Calculated properties

Calculations on ZnSr2PN (P21/m, #11) with HSE06+SOC yield a undoped conductivity over relaxation time (900 K) of 0.00038 ×10¹⁸ per Ω m s.

Calculations on CuCsS (Cmcm, #63) (T = 300 K) with r2SCAN+rVV10 yield a median speed (heat carriers along the worst direction) of 1.0 km/s and a median lifetime (heat carriers along the worst direction) of 13 ps.

With r2SCAN+U, we obtain for CrSrF4 (I4/mcm, #140) (T = 300 K) a frequency below which heat is carried (50%) of 51 cm-1 and a frequency below which heat is carried (90%) of 153 cm-1.

With r2SCAN+U, we obtain for double perovskite Ti2MnCaO6 (P42mc, #105) a volume of 10.8 Å³ per atom.

Calculations on LiBaP (P63/mmc) with r2SCAN+rVV10 (remark: without LO-TO splitting) yield a highest zone-center phonon of 357 cm⁻¹.

With HSE06, we obtain for KAsO2 (Pbcm) an electronic permittivity of 2.92, a refractive index of 1.71, a birefringence of 0.179, a reflectance below the gap of 0.068 and an electronic polarisability of 6.71 Å³ per formula unit.

Calculations on conduction electrons in delafossite RhCuO2 (R-3m, #166) with HSE06+SOC yield a Seebeck coefficient at 600 K (doping 1e+18 per cm³) of -678 μV/K, a Seebeck coefficient at 600 K (doping 1e+19 per cm³) of -480 μV/K, a Seebeck coefficient at 600 K (doping 1e+20 per cm³) of -285 μV/K and a Seebeck coefficient at 600 K (doping 1e+21 per cm³) of -115 μV/K.

With HSE06+SOC, we obtain for conduction electrons in PbSb2Te4 (R-3m, #166) a highest power factor over relaxation time (with a coefficient of at least 100 microvolt per K, 300 K) of 1.9 ×10¹⁰ W/(m K² s).